| Crystal | Symmetry | System | Theory | Remark | Result |
|---|---|---|---|---|---|
| LaMn2AlGaB | P4mm | - | LDA | - | near-Fermi-level density of states (DOS, window half-width ≈ 0.2 eV) 0.762 states/eV per atom; spin polarization near the Fermi level -28.12 %; largest on-site spin moment 1.069 μ_B |
| tetragonal Rh₂ZnIn | #123 | - | HSE03 | - | near-Fermi-level density of states (DOS, window half-width ≈ 0.2 eV) 0.278 states/eV per atom; average band velocity magnitude at EF 7.208 10⁵ m/s |
| Nb2PtPd3 | Pmm2 | - | r²SCAN | - | near-Fermi-level density of states (DOS, window half-width ≈ 0.2 eV) 0.596 states/eV per atom |
| monoclinic Zr₂CrMn₂Fe | #12 | - | EV93 | doubtful | near-Fermi-level density of states (DOS, window half-width ≈ 0.2 eV) 0.796 states/eV per atom; spin polarization near the Fermi level 9.26 %; largest on-site spin moment 2.442 μ_B |
| tetragonal Co₂FeZn | #123 | - | LDA | - | near-Fermi-level density of states (DOS, window half-width ≈ 0.2 eV) 0.953 states/eV per atom; average band velocity magnitude at EF 2.139 10⁵ m/s; spin polarization near the Fermi level -53.34 %; largest on-site spin moment 2.615 μ_B |
| orthorhombic PtCu | #51 | - | HSE12 | - | near-Fermi-level density of states (DOS, window half-width ≈ 0.2 eV) 0.291 states/eV per atom; average band velocity magnitude at EF 7.964 10⁵ m/s |
| orthorhombic MnPtNi₄ | #65 | - | r2SCAN+rVV10 | - | near-Fermi-level density of states (DOS, window half-width ≈ 0.2 eV) 0.721 states/eV per atom; spin polarization near the Fermi level -49.71 %; largest on-site spin moment 3.794 μ_B |
| tetragonal Ba₃In₂Zn | #123 | in the Ba₃Mg₂Zn lattice | HSE06 | - | near-Fermi-level density of states (DOS, window half-width ≈ 0.2 eV) 0.713 states/eV per atom |
| orthorhombic La₂InTe | #63 | - | r2SCAN+D4 | - | near-Fermi-level density of states (DOS, window half-width ≈ 0.2 eV) 0.654 states/eV per atom |
| Ge3S4Se2 | P3m1 | - | rev-vdW-DF2 | - | near-Fermi-level density of states (DOS, window half-width ≈ 0.2 eV) 0.131 states/eV per atom |
| monoclinic CoPtAl₅ | #8 | - | HSE06 | - | near-Fermi-level density of states (DOS, window half-width ≈ 0.2 eV) 0.255 states/eV per atom |
| tetragonal Pd₂AgSn | #123 | in the Au₂AgSn lattice | r²SCAN | - | near-Fermi-level density of states (DOS, window half-width ≈ 0.2 eV) 0.374 states/eV per atom; direction-averaged ωp 5.831 eV; ħω_p,ab 6.462 eV; bare c-axis plasma frequency ωp,c 4.299 eV; mean ρ0 × λ over crystal directions 12.19 10⁻¹⁶ Ω m²; basal-plane ρλ 10.02 10⁻¹⁶ Ω m² |
| V3Ag | Cmmm | - | vdW-DF3-opt1 | - | near-Fermi-level density of states (DOS, window half-width ≈ 0.2 eV) 1.106 states/eV per atom; average band velocity magnitude at EF 2.768 10⁵ m/s |
| antiperovskite La3InO | Pm-3m | - | r²SCAN | - | near-Fermi-level density of states (DOS, window half-width ≈ 0.2 eV) 0.628 states/eV per atom; direction-averaged ωp 3.767 eV; mean ρ0 × λ over crystal directions 18.69 10⁻¹⁶ Ω m² |
| tetragonal YAu₂Si₂ | #139 | - | TM | - | near-Fermi-level density of states (DOS, window half-width ≈ 0.2 eV) 0.224 states/eV per atom |
| tetragonal In₃SbTe₂ (indium antimony telluride) | #139 | - | r2SCAN-L | - | near-Fermi-level density of states (DOS, window half-width ≈ 0.2 eV) 0.354 states/eV per atom |